Calculated properties

## TiMn2 [P63/mmc], -0.75% biaxial strain in the (0001) plane
r²SCAN results
N(E) within ~0.4 eV of E_F: 1.212 states/eV per atom
strain energy per atom: 1.588 meV atom⁻¹
average in-plane normal stress (+ tensile, − compressive): -2.787 GPa